Simulation summary

Formula, Space group, Case, Theory, Remark, Result
gaseous tris(acetylacetonato)indium (In(acac)3), -, "O atom (bonded to C and In; one of 6 alike), gas phase, single molecule", r2SCAN on r2SCAN+rVV10 geometries, -, "Bader charge of O (ground state) -1.22 e; Bader charge of O (with the core hole, counting its charge) -0.72 e"
wurtzite Al0.67Sc0.33N alloyed with Lu at 4.17% of the cation sites, -, "fully relaxed, single Al30Sc16Lu2N48 SQS", r2SCAN+rVV10, -, static permittivity perpendicular to c (at fixed strain) 9.60; static permittivity along c (at fixed strain) 13.41
"Hf0.5Zr0.5O2 in the tetragonal P42/nmc structure with Mg replacing 3.12% of the cations, charge-balanced by vacancies on 1.56% of the O sites", -, "polar-phase (001) in-plane lattice, ε∥ = -1%, this phase in its lowest-energy epitaxial orientation, single quasirandom Zr16Hf15MgO63 supercell", r2SCAN+rVV10, this method missed its lab check, "mean static permittivity (at fixed strain) 50.8; static permittivity normal to the film (at fixed strain, with its fourfold axis in the film's plane) 69.9; lowest principal static permittivity (at fixed strain) 18.5; middle principal static permittivity (at fixed strain) 63.7; highest principal static permittivity (at fixed strain) 70.3"
the gas-phase dissociative electron attachment e⁻ + InMe(OAc) → In(OAc) + CH3⁻, -, -, B2GP-PLYP-D3(BJ)//ωB97X-D3(BJ), not checked against measurements, thermochemical threshold energy at 0 K 0.67 eV
low-density non-crystalline InGaZnO4 (mass density 5.24 g/cm³), -, "O atom (neighbours Ga at 1.84 Å (which has 4 O), Ga at 1.89 Å (4 O), Zn at 2.01 Å (5 O); 2.53 Å from the defect) at an O vacancy holding one H (charge -1; as H on metal; the missing O was bonded to 2 In and 1 Ga; nearest metals In at 1.6 Å, In at 2.0 Å, In at 2.9 Å, In at 3.5 Å and Ga at 3.5 Å)", r2SCAN ΔSCF, "not checked against measurements; a learned potential made the glass; metals trap two of the electrons, and in HSE06 such forms are almost never as stable as charge +1; without the cell's charged background, about 0.2 eV higher per unit of positive charge", core-level O 1s binding-energy shift (relative to its element's mean in the defect-free film) 0.18 eV
gas-phase unimolecular decomposition of the VOCl cation to VO + Cl⁺, -, -, ωB97M-V//ωB97X-D3(BJ), not checked against measurements, dissociation energy at 0 K 8.61 eV
HfZrO4, Pc, "N on O's site next to a vacancy of O, polar orthorhombic phase, Hf and Zr in alternate (001) planes, charge 0, spin 1/2, on the O site with 1 Hf and 2 Zr at a mean 2.11 Å and the O site with 2 Hf and 2 Zr at a mean 2.19 Å, about C1 symmetry, nucleus: O with 2 Zr at 2.06 to 2.13 Å and 1 Hf at 2.14 Å, 2.13 Å from the atom with the most spin", PBEsol on HSE06 geometries, -, isotropic ¹⁷O hyperfine coupling a -6.37 MHz; axial ¹⁷O hyperfine coupling b (A∥ = a + 2b) -2.74 MHz; quadrupole coupling eQVzz/h of ¹⁷O 0.82 MHz; net spin on the atom (in its Voronoi cell) 0.043 electrons
isolated system of one neutral zinc atom and one neutral mercury atom, -, lowest electronic state identified, scalar-relativistic r2SCAN, -, highest occupied orbital energy (0.8 Å apart) -5.35 eV; highest occupied orbital energy (0.9 Å apart) -5.71 eV; highest occupied orbital energy (1 Å apart) -5.49 eV; highest occupied orbital energy (1.1 Å apart) -4.80 eV; highest occupied orbital energy (1.2 Å apart) -4.31 eV; highest occupied orbital energy (1.3 Å apart) -4.05 eV